Calculated properties

Formula	Space group	Functional	Electronic part of the relative permittivity at the r²SCAN level
Ba4HgCdP4	Cm	r2SCAN	9.58
Ba4SbI5	Cmmm	r2SCAN	4.19
PTeO3F3	Cc, monoclinic	r2SCAN	2.60
Ba3Bi2TeO9	C2, monoclinic	r2SCAN	5.02
La2CdGeO6	R-3, rhombohedral	r2SCAN	4.59
CsHfF5	Pnma, orthorhombic	r2SCAN	2.10
wolframite InTaO4	P2/c, monoclinic	r2SCAN	4.49
LiMgBN2	I-4m2, tetragonal	r2SCAN	2.99
Mg16Ti3Si5O32	Pm, monoclinic	r2SCAN	2.96
NaAlS2	Pna21, orthorhombic	r2SCAN	3.70
LiBe2AlS4	Pmn21	r2SCAN	4.53
Rb3BP2	C2/c, monoclinic	r2SCAN	4.02
Mg2SnS4	I-4	r2SCAN	4.41
KBiF4	P21, monoclinic	r2SCAN	2.66
K3P	P-3c1, trigonal	r2SCAN	5.97
CsAgO2	Cmcm, orthorhombic	r2SCAN	3.78
Li2Si2O5	Ccc2, orthorhombic	r2SCAN	2.41
Sr2NiH4	P-3m1, trigonal	r2SCAN	13.76
orthorhombic AgInS2	-	r2SCAN	6.33
BiSeI	Pnma, orthorhombic	r2SCAN	9.64
Li4VO4F	P21, monoclinic	r2SCAN	2.80
LaAlCO	P4/nmm, tetragonal	r2SCAN	7.34
cubic SrHfO3	Pm-3m	r2SCAN	4.07
LiClO4	F-43m, cubic	r2SCAN	1.74